Computed values

HSE06 gives LaScAl<sub>4</sub> (space group F-43m) an electronic DOS in a window of about ±0.4 eV centered on the Fermi energy of 0.466 states/eV per atom.
r2SCAN predicts that F<sub>O</sub> in LaIrSbO<sub>6</sub> (space group P312) (1 of 18 replaced) has an electronic DOS in a window of about ±0.4 eV centered on the Fermi energy of 0.309 states/eV per atom, a spin polarisation in the vicinity of the Fermi level of -58.48 %, a total spin moment m<sub>s</sub> of the cell of 2 μ_B and a largest on-site spin moment of 0.418 μ_B.
PBEsol gives RhCo<sub>5</sub>Ni<sub>2</sub> (space group Pmmn) an electronic DOS in a window of about ±0.4 eV centered on the Fermi energy of 0.971 states/eV per atom, a spin polarisation in the vicinity of the Fermi level of -42.12 %, an isotropic shear modulus μ (Hill approximation) of 113.2 GPa, an E<sub>Hill</sub> of 293.7 GPa, a largest on-site spin moment of 1.791 μ_B and a ν<sub>VRH</sub> of 0.298.
HSE06 predicts that Ru<sub>Cu</sub> in Sr<sub>2</sub>CuO<sub>3</sub> (space group Immm) (1 of 5 replaced) has an electronic DOS in a window of about ±0.4 eV centered on the Fermi energy of 0.051 states/eV per atom, a spin polarisation in the vicinity of the Fermi level of -11.61 %, a total spin moment m<sub>s</sub> of the cell of 4 μ_B and a largest on-site spin moment of 1.867 μ_B.
BEEF-vdW gives a neutral missing Ta atom (VTa) (site 5 of 5) in monoclinic Ta5WCN5 (space group Pm) (24-atom simulation cell) an electronic DOS in a window of about ±0.4 eV centered on the Fermi energy of 0.248 states/eV per atom.
vdW-DF3-opt1 predicts that Sn<sub>Zn</sub> in Ca<sub>2</sub>ZnGa<sub>4</sub>Al<sub>3</sub> (space group P-4m2) (1 of 4 replaced) has an electronic DOS in a window of about ±0.4 eV centered on the Fermi energy of 0.232 states/eV per atom.
HSE06 gives v<sub>Sn</sub><sup>×</sup> in Zr<sub>5</sub>AgSn<sub>3</sub> (space group P6<sub>3</sub>/mcm) (36-atom supercell) an electronic DOS in a window of about ±0.4 eV centered on the Fermi energy of 0.536 states/eV per atom.
HSE06 predicts that Hf<sub>La</sub> in La<sub>2</sub>Ru<sub>3</sub>Ni (space group R-3m) (1 of 8 replaced) has an electronic DOS in a window of about ±0.4 eV centered on the Fermi energy of 0.470 states/eV per atom.
r2SCAN predicts that Ge<sub>Si</sub> in Nb<sub>5</sub>Si<sub>2</sub>P (space group Fmmm) (1 of 8 replaced) has an electronic DOS in a window of about ±0.4 eV centered on the Fermi energy of 0.489 states/eV per atom.
HISS predicts that Ba<sub>3</sub>LaTi<sub>4</sub>O<sub>12</sub> (space group P4/mmm) has an electronic DOS in a window of about ±0.4 eV centered on the Fermi energy of 0.170 states/eV per atom.
r2SCAN predicts that Ti<sub>Co</sub> in B2 CoSi (25% Ti doping) has an electronic DOS in a window of about ±0.4 eV centered on the Fermi energy of 0.527 states/eV per atom, a spin polarisation in the vicinity of the Fermi level of -27.81 %, a total spin moment m<sub>s</sub> of the cell of 1.697 μ_B and a largest on-site spin moment of 0.709 μ_B.
PBEsol gives Ge<sub>Sn</sub> in Sc<sub>4</sub>Au<sub>3</sub>Sn (space group R-3m) (1 of 4 replaced) an electronic DOS in a window of about ±0.4 eV centered on the Fermi energy of 0.848 states/eV per atom.
HSE06 predicts that Zn<sub>Pd</sub> (11-fold site) in VPd<sub>5</sub>As (space group P4/mmm) (1 of 20 replaced) has an electronic DOS in a window of about ±0.4 eV centered on the Fermi energy of 0.263 states/eV per atom, a spin polarisation in the vicinity of the Fermi level of 28.08 %, a total spin moment m<sub>s</sub> of the cell of 10.08 μ_B and a largest on-site spin moment of 2.484 μ_B.
r²SCAN+rVV10 predicts that Al<sub>Pt</sub> in NbSnPtS<sub>6</sub> (space group P3m1) (1 of 4 replaced) has an electronic DOS in a window of about ±0.4 eV centered on the Fermi energy of 0.411 states/eV per atom.
PBEsol predicts that Zr<sub>Al</sub> in PdAl<sub>2</sub> (space group Fm-3m) (1 of 16 replaced) has an electronic DOS in a window of about ±0.4 eV centered on the Fermi energy of 0.438 states/eV per atom.
PBEsol predicts that LaAu<sub>3</sub>Ge (space group P1) has an electronic DOS in a window of about ±0.4 eV centered on the Fermi energy of 0.443 states/eV per atom.
LDA gives Sc<sub>6</sub>In<sub>2</sub>O (space group Fm-3m) an electronic DOS in a window of about ±0.4 eV centered on the Fermi energy of 1.047 states/eV per atom.
HSE06 predicts that Al<sub>Ag</sub><sup>×</sup> in VAgAl<sub>2</sub> (space group P4/mmm) (32-atom supercell) has an electronic DOS in a window of about ±0.4 eV centered on the Fermi energy of 0.397 states/eV per atom.
AM05 predicts that PtNi2Cu3Al6 (space group P4mm) has an electronic DOS in a window of about ±0.4 eV centered on the Fermi energy of 0.259 states/eV per atom.
r2SCAN gives IrRuO<sub>4</sub> (space group P2<sub>1</sub>/c) an electronic DOS in a window of about ±0.4 eV centered on the Fermi energy of 0.553 states/eV per atom and an excess enthalpy over a mechanical mixture of Pa-3 RuO<sub>2</sub> and Pa-3 IrO<sub>2</sub> of -10.14 meV/atom.
HSE06 predicts that Li<sub>Cu</sub> in gamma-TiCu (space group P4/nmm) (12.5% Li doping) has an electronic DOS in a window of about ±0.4 eV centered on the Fermi energy of 0.444 states/eV per atom.
r²SCAN+D3(BJ) predicts that Ca<sub>3</sub>Zn (space group Cmcm) has an electronic DOS in a window of about ±0.4 eV centered on the Fermi energy of 0.985 states/eV per atom.
HSE06 predicts that ordered Ge<sub>0.0625</sub>Si<sub>0.9375</sub> (space group R3) (remark: doubtful) has an electronic DOS in a window of about ±0.4 eV centered on the Fermi energy of 0.046 states/eV per atom.
LDA predicts that Nb<sub>V</sub> in L12 VIr<sub>3</sub> (1 of 8 replaced) has an electronic DOS in a window of about ±0.4 eV centered on the Fermi energy of 0.637 states/eV per atom.